[r2SCAN] CaF2-type platinum dialuminide, point defect Mn_Al, sublattice concentration 1/16: a-axis length = 5.912 Å, average of the 4 shortest interatomic distances from the doping site = 2.596 Å, volume change per atom = 0.388 %
[rVV10] hafnium triselenide (space group P2_1/m, monoclinic), point defect Au_Hf, sublattice concentration 1/8: a-axis length = 5.480 Å, b lattice parameter = 3.807 Å, c lattice constant = 9.612 Å, average of the 8 shortest interatomic distances from the doping site = 2.981 Å, volume change per atom = 1.870 %
[PBEsol] Co2RhSc3 (space group P4/mmm, tetragonal): a-axis length = 3.117 Å, c lattice constant = 9.319 Å, ρ = 6.524 g/cc, ⟨d_NN⟩ = 2.683 Å, shortest nearest-neighbor distance = 2.669 Å
[r2SCAN] AlGaRh2Ta2 (space group Amm2, orthorhombic): a-axis length = 5.290 Å, b lattice parameter = 4.449 Å, c lattice constant = 7.705 Å, ρ = 12.17 g/cc, ⟨d_NN⟩ = 2.592 Å, average distance from Rh to its 11 nearest neighbors = 2.757 Å
[r2SCAN] Mg2YCu2Ge2 (space group R-3m): a-axis length = 4.217 Å, c lattice constant = 24.28 Å
[HSE06] monoclinic zinc molybdate, point defect Rh_Mo, sublattice concentration 1/4: a-axis length = 4.679 Å, b lattice parameter = 5.717 Å, c lattice constant = 4.918 Å, average of the 4 shortest interatomic distances from the doping site = 1.877 Å, volume change per atom = -0.487 %
[r2SCAN] HfTa3C4 (space group Cmmm): a-axis length = 6.365 Å, b lattice parameter = 9.007 Å, c lattice constant = 3.180 Å
[r2SCAN] Au4AgBa2Sb3 (space group C222, orthorhombic), point defect Zn_Au (site 3 of 3), sublattice concentration 1/12: a-axis length = 6.845 Å, b lattice parameter = 6.886 Å, c lattice constant = 11.01 Å, average of the 5 shortest interatomic distances from the doping site = 2.678 Å, volume change per atom = -0.348 %
[r2SCAN] H2MnSeO5 (space group C2/c, monoclinic), point defect Cu_Mn, sublattice concentration 1/4 (remark: not the ground state): a-axis length = 7.138 Å, b lattice parameter = 8.114 Å, c lattice constant = 7.788 Å, average of the 6 shortest interatomic distances from the doping site = 2.124 Å, volume change per atom = -1.210 %
[r2SCAN] Ru3HfSc2 (space group P-3m1, trigonal), point defect Cu_Ru (next to 1 Hf and 7 Sc), sublattice concentration 1/18: a-axis length = 4.535 Å, c lattice constant = 11.09 Å, average of the 8 shortest interatomic distances from the doping site = 2.808 Å, volume change per atom = 0.158 %
[r2SCAN] CoCaB (space group P4/nmm, tetragonal): a-axis length = 3.568 Å, c lattice constant = 8.082 Å, ρ = 3.544 g/cc, ⟨d_NN⟩ = 2.293 Å, average distance from B to its 4 nearest neighbors = 1.969 Å
[r2SCAN] Ta3N5 (space group Cmcm), V substituting for Ta (site 2 of 2), 1 in 18: a-axis length = 3.865 Å, b lattice parameter = 10.22 Å, c lattice constant = 10.29 Å, average of the 6 shortest interatomic distances from the doping site = 2.061 Å, volume change per atom = -0.719 %
[r2SCAN] InY2N (space group Cmcm, orthorhombic): a-axis length = 3.529 Å, b lattice parameter = 19.18 Å, c lattice constant = 4.837 Å, ρ = 6.220 g/cc, ⟨d_NN⟩ = 2.551 Å, shortest nearest-neighbor distance = 2.421 Å
[r2SCAN] W7Ta (space group P-4m2, tetragonal): a-axis length = 5.077 Å, c lattice constant = 5.079 Å
[r2SCAN] Hf2ZrTaFe8 (space group P3m1), Y substituting for Hf (next to 12 Fe, 3 Hf and 1 Ta), 25% Y: a-axis length = 4.991 Å, c lattice constant = 8.138 Å, average of the 16 shortest interatomic distances from the doping site = 2.991 Å, volume change per atom = 1.674 %
[r2SCAN] W3V (space group Immm, orthorhombic): a-axis length = 4.413 Å, b lattice parameter = 4.419 Å, c lattice constant = 6.242 Å, ρ = 16.44 g/cc, ⟨d_NN⟩ = 2.703 Å, average distance from V to its 8 nearest neighbors = 2.704 Å